Simulation summary

K2Co(H2P2O7)2·2H2O in P-1 | r²SCAN+U shifted to the HSE06 gap | direct optical absorption onset E_onset at 1 μm⁻¹: 6.35 eV | computed onset–gap separation (E_onset − E_gap): 1.21 eV | direct optical absorption onset E_onset at 10 μm⁻¹: 8.31 eV | absorption coefficient at 589 nm from direct transitions: 0.00 per μm | ideal solar cell efficiency for a 0.5 μm thick absorber with direct absorption only: 0.0 %
Ba3Bi4Zn2 in #12 | r²SCAN+rVV10 | atomic volume: 33.8 Å^3/atom
TiRhPd2 in P4/mmm | r2SCAN | plasma frequency: 4.18 eV | r.m.s. Fermi speed: 3.30 ×10⁵ m/s | ρ0λ product: 10.6 ×10⁻¹⁶ Ω m² | lowest Drude plasma frequency: 3.96 eV | plasma frequency along the direction where it is highest: 4.59 eV | product of bulk resistivity and mean free path (ρ0λ) along the optimal axis: 7.97 ×10⁻¹⁶ Ω m²
LaMg4Zn2 in #136 | r2SCAN | atomic volume: 22.5 Å^3/atom
Pt3Y7 in #186 | r2SCAN | 4d-projected electron count per Y site in the occupied bands: 2.0 | occupied Y 4d band centre relative to EF: -1.82 eV | 5d-projected electron count per Pt site in the occupied bands: 9.0 | occupied Pt 5d band centre relative to EF: -3.74 eV
AlNbZr2 in #63 | r2SCAN | 400–700 nm absorption cross section per volume of a sphere in water in the small-particle limit: 12 μm²/μm³ | 700–1350 nm absorption cross section per volume of a sphere in water in the small-particle limit: 5.4 μm²/μm³
Na2Pb2Se6U in #12 | HSE06 | computed bandgap: 1.64 eV
FO2V in #62 | r²SCAN+rVV10 shifted to the HSE06 gap | refractive index n (λ → ∞): 2.09 | electronic part of the relative permittivity (εel): 4.37 | refractive index at a wavelength of 589 nm: 2.16 | double refraction at long wavelengths: 0.253 | double refraction for 589 nm light: 0.273 | reciprocal dispersive power: 22